{"compound": "a shorted capacitor of polar (Pca21) Hf0.5Zr0.5O2 (111) between Ru(0001) electrodes", "system": "6 cation planes thick, ordered alloy, hcp Ru strained to fit the film, abrupt single-domain model, polarization counted from cubic fluorite, with La in place of all the outermost cations and 1/2 O removed for each outermost cation at its top interface", "method": "PBEsol on r²SCAN+rVV10 geometries", "remark": "not checked against measurements; such voltages were far off in lab checks, mostly with the wrong sign", "built-in bias from the top-minus-bottom electron barrier difference at zero electric displacement [V]": 0.47}
{"compound": "a shorted capacitor of polar (Pca21) Hf0.5Zr0.5O2 (001) between W(110) electrodes", "system": "8 cation planes thick, ordered alloy, bcc W strained to fit the film, abrupt single-domain model, polarization counted from cubic fluorite, with 1/2 O added for each outermost cation at its top interface", "method": "PBEsol on r²SCAN+rVV10 geometries", "remark": "not checked against measurements; such voltages were far off in lab checks, mostly with the wrong sign", "built-in bias from the top-minus-bottom electron barrier difference at zero electric displacement [V]": -0.15}
{"compound": "w-Al0.67Sc0.33N(0001) capacitor (Pt(111) electrodes, shorted, V = 0)", "system": "8 cation planes thick, ordered alloy with zigzag chains of the rarer cation, fcc Pt strained to fit the film, abrupt single-domain model, with 2/3 N added for each outermost cation at its top interface", "method": "RPBE on r²SCAN+rVV10 geometries", "remark": "not checked against measurements; an electrode reconstructed; such voltages were far off in lab checks, mostly with the wrong sign", "built-in bias from the top-minus-bottom electron barrier difference at zero electric displacement [V]": 0.28}
{"compound": "tetragonal PbTiO3(001) film (space group P4mm) between two short-circuited SrO-terminated SrRuO3(001) electrodes", "system": "17 cation planes thick, ending in TiO2, cubic perovskite SrRuO3 strained to fit the film, abrupt single-domain model, with Sn in place of all the outermost cations at its top interface", "method": "r²SCAN+rVV10", "remark": "not checked against measurements; sensitive to spin; a band edge is near the Fermi level in r2SCAN+rVV10, so carriers may spill into the film; carriers spilled into the film in r2SCAN+rVV10, so barriers and fields reflect a pinned band edge, not the interface; such voltages were far off in lab checks, mostly with the wrong sign", "built-in bias from the top-minus-bottom electron barrier difference at zero electric displacement [V]": -0.19}
{"compound": "ferroelectric Pca2_1 Hf0.5Zr0.5O2(001) film sandwiched between Mo(110) electrodes under short-circuit conditions", "system": "8-cation-layer ordered-alloy film, bcc-Mo electrodes strained to the film lattice, monodomain, sharp interfaces, P relative to cubic fluorite, top interface with 1/2 extra N per terminal cation", "method": "PBEsol on r²SCAN+rVV10 geometries", "remark": "not checked against measurements; such voltages were far off in lab checks, mostly with the wrong sign", "built-in bias from the top-minus-bottom electron barrier difference at zero electric displacement [V]": -0.03}
{"compound": "tetragonal BaTiO3(001) film (space group P4mm) between two short-circuited RuO2-terminated SrRuO3(001) electrodes", "system": "17 cation planes thick, ending in BaO, cubic perovskite SrRuO3 strained to fit the film, abrupt single-domain model, with Sr in place of all the outermost cations at its top interface", "method": "LDA on r²SCAN+rVV10 geometries", "remark": "not checked against measurements; sensitive to spin; a band edge may be pinned at the Fermi level; such voltages were far off in lab checks, mostly with the wrong sign", "built-in bias from the top-minus-bottom electron barrier difference at zero electric displacement [V]": 0.06}
{"compound": "w-Al0.67Sc0.33N(0001) capacitor (Al(111) electrodes, shorted, V = 0)", "system": "8 cation planes thick, ordered alloy with zigzag chains of the rarer cation, fcc Al strained to fit the film, abrupt single-domain model, with 1/3 F added for each outermost cation at its top interface", "method": "r²SCAN+rVV10", "remark": "not checked against measurements; an electrode reconstructed; such voltages were far off in lab checks, mostly with the wrong sign", "built-in bias from the top-minus-bottom electron barrier difference at zero electric displacement [V]": 0.32}
{"compound": "a shorted capacitor of tetragonal (P4mm) PbTiO3 (001) between Ir-ended IrAl(001) electrodes", "system": "16 cation planes thick, ending in TiO2 below and PbO above, CsCl-type IrAl strained to fit the film, abrupt single-domain model", "method": "LDA on r²SCAN+rVV10 geometries", "remark": "not checked against measurements; the electrode is strained by up to 8.3%; carriers spilled into the film in r2SCAN+rVV10, so barriers and fields reflect a pinned band edge, not the interface; such voltages were far off in lab checks, mostly with the wrong sign", "built-in bias from the top-minus-bottom electron barrier difference at zero electric displacement [V]": 0.39}
{"compound": "a shorted capacitor of tetragonal (P4mm) PbTiO3 (001) between Pt(001) electrodes", "system": "17 cation planes thick, ending in TiO2, fcc Pt strained to fit the film, abrupt single-domain model, with Sn in place of all the outermost cations at its top interface", "method": "PBEsol on r²SCAN+rVV10 geometries", "remark": "not checked against measurements; carriers spilled into the film in r2SCAN+rVV10, so barriers and fields reflect a pinned band edge, not the interface; such voltages were far off in lab checks, mostly with the wrong sign", "built-in bias from the top-minus-bottom electron barrier difference at zero electric displacement [V]": 0.68}
{"compound": "orthorhombic (Pca2_1) Hf0.5Zr0.5O2(001) ferroelectric capacitor with Ti-terminated TiN(111) electrodes at zero bias", "system": "8 cation planes thick, ordered alloy, rock-salt TiN strained to fit the film, abrupt single-domain model, polarization counted from cubic fluorite, with 1 O removed for each outermost cation at its top interface", "method": "TASK on r²SCAN+rVV10 geometries", "remark": "not checked against measurements; a band edge is near the Fermi level in r2SCAN+rVV10, so carriers may spill into the film; such voltages were far off in lab checks, mostly with the wrong sign", "built-in bias from the top-minus-bottom electron barrier difference at zero electric displacement [V]": -0.18}